Calculated properties

Formula  Functional  Remark  Result
single In atom adsorbed on the H-passivated Si(100)-2×1 surface with one H per dimer atom  rev-vdW-DF2  the same calculation in r2SCAN+rVV10 missed its lab check on barriers  adatom migration barrier for hopping in the most favourable direction 0.289 eV; ΔE$_{hop}$, second easiest direction 0.345 eV
isolated Co adatom on Al(111) with 25% Ge in the top layer  r2SCAN+rVV10 in VASP  not checked against measurements; the adatom is metastable, as it's lower once it enters or rearranges the surface; functionals disagree on its spin; the added element's arrangement is assumed  adatom migration barrier for hopping in the most favourable direction 0.316 eV
Ir adatom on single-layer 1T-PtSe$_2$  HSE06//r2SCAN+rVV10  the same calculation in r2SCAN+rVV10 missed its lab check on barriers; the adatom is metastable, as it's lower once it enters or rearranges the surface; it may sink or react before it hops  adatom migration barrier for hopping in the most favourable direction 1.017 eV
single Sb adatom on θ-TaN(0001) carrying a complete NH layer on the next N sites  r2SCAN+rVV10  this method missed its lab check on barriers; the program warned about an electronic state; the slab's magnetism may be an artefact; an idealized termination  adatom migration barrier for hopping in the most favourable direction 0.288 eV
single Zn adatom on monolayer WSe$_2$  r2SCAN+rVV10  this method missed its lab check on barriers  adatom migration barrier for hopping in the most favourable direction 0.021 eV
isolated Co adatom on Cu(100) with 25% Zn in the top layer  GGA-PBEsol  not checked against measurements; the added element's arrangement is assumed  adatom migration barrier for hopping in the most favourable direction 0.823 eV; activation barrier for atomic exchange between the adatom and the surface layer 0.691 eV
single Bi atom adsorbed on clean InP(110)  rev-vdW-DF2  the same calculation in r2SCAN+rVV10 missed its lab check on barriers  adatom migration barrier for hopping in the most favourable direction 0.263 eV; ΔE$_{hop}$, second easiest direction 1.047 eV
isolated Co adatom on Mo(110) with 25% Pd in the top layer  GGA-PBEsol  not checked against measurements; functionals disagree on its spin; the added element's arrangement is assumed  adatom migration barrier for hopping in the most favourable direction 0.896 eV; activation barrier for atomic exchange between the adatom and the surface layer 0.776 eV
isolated W adatom on Ta(110) with 25% Sb in the top layer  r2SCAN+rVV10  not checked against measurements; the search for paths was incomplete; the adatom is metastable, as it's lower once it enters or rearranges the surface; it may sink or react before it hops; the adatom is partly embedded, or the surface buckles under it; the added element's arrangement is assumed  adatom migration barrier for hopping in the most favourable direction 1.410 eV
lone Cu ad-atom on V(110)  r2SCAN+rVV10  this method missed its lab check on barriers; the slab's magnetism may be an artefact  adatom migration barrier for hopping in the most favourable direction 0.194 eV
single Bi atom adsorbed on clean AlN(10$\bar{1}$0)  HSE06//r2SCAN+rVV10  the same calculation in r2SCAN+rVV10 missed its lab check on barriers; assumes that the spin changes freely along the path  adatom migration barrier for hopping in the most favourable direction 0.621 eV; ΔE$_{hop}$, second easiest direction 1.395 eV
a single Ir adatom on bare α-quartz SiO2(0001), closed by siloxane bridges  GGA-PBEsol  the same calculation in r2SCAN+rVV10 missed its lab check on barriers  adatom migration barrier for hopping in the most favourable direction 1.481 eV
O adatom on clean wz-ZnO(10$\bar{1}$0), single-adatom limit  rev-vdW-DF2  the same calculation in r2SCAN+rVV10 missed its lab check on barriers; the search for paths was incomplete; assumes that the spin changes freely along the path  adatom migration barrier for hopping in the most favourable direction 0.756 eV
lone Ga ad-atom on Pt(111)  GGA-PBEsol  the same calculation in r2SCAN+rVV10 missed its lab check on barriers  adatom migration barrier for hopping in the most favourable direction 0.172 eV
single Al atom adsorbed on the W(110) surface at a biaxial tensile strain of 1.5%  GGA-PBEsol  not checked against measurements  adatom migration barrier for hopping in the most favourable direction 0.567 eV
lone Ti ad-atom on Pd(100)  RPBE  the same calculation in r2SCAN+rVV10 missed its lab check on barriers; the adatom is metastable, as it's lower once it enters or rearranges the surface; the program warned about an electronic state; the slab's magnetism may be an artefact  adatom migration barrier for hopping in the most favourable direction 1.298 eV; activation barrier for atomic exchange between the adatom and the surface layer 0.265 eV
lone Sb ad-atom on Co(0001)  RPBE  the same calculation in r2SCAN+rVV10 missed its lab check on barriers  adatom migration barrier for hopping in the most favourable direction 0.042 eV
lone Mn adatom on 1.5% biaxially compressed Ti(0001)  GGA-PBEsol  not checked against measurements; the adatom is metastable, as it's lower once it enters or rearranges the surface; a lower route may have been missed; the program warned about an electronic state; functionals disagree on its spin  adatom migration barrier for hopping in the most favourable direction 0.125 eV
single Pd atom adsorbed on clean TiC(100)  rev-vdW-DF2  the same calculation in r2SCAN+rVV10 missed its lab check on barriers  adatom migration barrier for hopping in the most favourable direction 0.244 eV
lone Zn ad-atom on Ru(0001)  r2SCAN+rVV10  this method missed its lab check on barriers; the program warned about an electronic state  adatom migration barrier for hopping in the most favourable direction 0.100 eV
a single Cl adatom on bare TaC(100)  RPBE  the same calculation in r2SCAN+rVV10 missed its lab check on barriers  adatom migration barrier for hopping in the most favourable direction 0.531 eV